When NbMo2N3 in P-6m2 is calculated with GGA-PBEsol, the formation enthalpy is -0.8 eV/atom.
When V2Ta2CN3 in P-6m2 is calculated with r²SCAN (remark: doubtful: it includes the strain energy of another functional's geometry), the formation enthalpy is -1.0 eV/atom.
We ran r2SCAN+D3(BJ) on MgSnO2 in P4mm and found that its formation enthalpy is -2.0 eV/atom.
We ran r²SCAN on Ti2SnBa3O9 in Amm2 and found that its formation enthalpy is -3.1 eV/atom.
We ran SevenNet-l3i5 (machine-learned potential) on AlIn2N3 in R3 and found that its formation enthalpy is -0.4 eV/atom.
We ran vdW-DF2 on AlIn3N3P in Pm (remark: doubtful: it includes the strain energy of another functional's geometry) and found that its formation enthalpy is -0.1 eV/atom.
When Co9NbTaTi in P4mm is calculated with MS2, the formation enthalpy is -0.2 eV/atom.
When ScB5P6 in Amm2 is calculated with PBE+D3(BJ), the formation enthalpy is 0.2 eV/atom.
We ran AM05 on ZrMg2GeO6 in R3 and found that its formation enthalpy is -2.6 eV/atom.
When MoN in C2/m is calculated with PET-OMAD-S (machine-learned potential) (remark: doubtful: it includes the strain energy of another functional's geometry), the formation enthalpy is -0.3 eV/atom. When MoN (phase not stated) is measured, the formation enthalpy is -70 kJ/mol.
We ran PET-OMAD-S (machine-learned potential) on ZnSn2Se3 in P-3m1 and found that its formation enthalpy is -0.4 eV/atom.
When HfTeSe in P3m1 is calculated with r²SCAN (remark: doubtful: it includes the strain energy of another functional's geometry), the formation enthalpy is -1.2 eV/atom.
When HfZr2TiO8 in Amm2 is calculated with r²SCAN, the formation enthalpy is -3.6 eV/atom.
When ordered In0.8Al0.2P in R3m is calculated with SevenNet-0+D3(BJ) (machine-learned potential), the formation enthalpy is -0.2 eV/atom.
When ReMoSe4 in P-6m2 is calculated with rev-vdW-DF2, the formation enthalpy is -0.4 eV/atom.
We ran vdW-DF on HfSiO4 in R-3m (remark: doubtful: it includes the strain energy of another functional's geometry) and found that its formation enthalpy is -2.5 eV/atom. Experimentally, HfSiO4 (hafnon (zircon structure), I41/amd) has a formation enthalpy of -2050.6 kJ/mol (298 K, drop solution calorimetry).
We ran revPBE on BiAuTeSe in R3m and found that its formation enthalpy is -0.1 eV/atom.
We ran rev-vdW-DF2 on AlAuNI in R3m and found that its formation enthalpy is -0.3 eV/atom.
We ran PBE+D3(BJ) on SnPbO3 in Cmcm and found that its formation enthalpy is -1.5 eV/atom.
When NbHfO4 in C2/m is calculated with r²SCAN, the formation enthalpy is -3.3 eV/atom.
When WPtTe4 in P2/m is calculated with GGA-PBE (remark: doubtful: it includes the strain energy of another functional's geometry), the formation enthalpy is 0.0 eV/atom.
We ran PET-MAD-S 1.6 (machine-learned potential) on Sn2GeSTe2 in P3m1 and found that its formation enthalpy is -0.2 eV/atom.
When Ba2YBiO6 in P4/mmm is calculated with GGA-PBEsol, the formation enthalpy is -2.4 eV/atom.
We ran MACE-MPA-0 (machine-learned potential) on VCuSSe in Pmm2 and found that its formation enthalpy is -0.4 eV/atom.
We ran revPBE on GaBiO3 in R-3 (remark: doubtful: it relaxed to a cell whose proportions differ from the given one's by over 8%) and found that its formation enthalpy is -1.4 eV/atom.
We ran GGA-PBE on Pb2ZrTiO6 in I4/m and found that its formation enthalpy is -2.4 eV/atom.
We ran GGA-PBEsol on HfZrCaPbO6 in F-43m and found that its formation enthalpy is -2.9 eV/atom.
When cubic antiperovskite Ca3GeO in Pm-3m is calculated with GGA-PBE (remark: doubtful: it includes the strain energy of another functional's geometry), the formation enthalpy is -1.5 eV/atom.
When Nb2TiCN2 in P3m1 is calculated with AM05 (remark: doubtful: it includes the strain energy of another functional's geometry), the formation enthalpy is -1.3 eV/atom.
We ran PET-OMat-S (machine-learned potential) on Pb3C2Ge in P3m1 and found that its formation enthalpy is 1.2 eV/atom.
We ran MACE-MPA-0 (machine-learned potential) on SiO2 in Pccn and found that its formation enthalpy is -3.0 eV/atom. As measured, SiO2 (phase not stated) has a formation enthalpy of -910.9 kJ/mol, or -3.147 eV/atom (298.15 K, solid).
When SnZrNbS6 in P3m1 is calculated with GGA-PBE, the formation enthalpy is -0.7 eV/atom.